Simulation summary

We ran hybrid DFT (HSE06) on CdGaSbSe [R3m] (under biaxial strain of -2% in the (0001) plane) and found that its calculated min. direct gap is 0.856 eV, its E_strained − E_unstrained is 8.498 meV/atom and its mean biaxial stress (tension positive) is -2.266 GPa. When Sr3SSe2 [P-3m1] (at 1 GPa) is calculated with M05, the calculated min. direct gap is 4.872 eV. When c-Zr3N4 [I-43d] (under biaxial strain of +0.5% in the (110) plane) is calculated with r2SCAN+D3(BJ), the calculated min. direct gap is 0.984 eV. Experiment gives unstrained Zr3N4 (cubic (c-Zr3N4), I-43d) a band gap of 1.6 eV. When MgCd3HgSe5 [R3m] is calculated with hybrid DFT (HSE06), the calculated min. direct gap is 1.102 eV. We ran hybrid DFT (HSE06) on KAs4O6I [P6/mmm] and found that its calculated min. direct gap is 4.134 eV. We ran hybrid DFT (HSE06) on AuScS2 [R-3m] (lattice fixed to that of AuAlS2) and found that its calculated min. direct gap is 2.539 eV. When GaAl3P3Sb [Pmm2] is calculated with DFT (LDA), the calculated min. direct gap is 0.818 eV. We ran PBEsol+D3(BJ) on Cd2SSe [R3m] (under biaxial strain of +1.5% in the (0001) plane) and found that its calculated min. direct gap is 0.715 eV.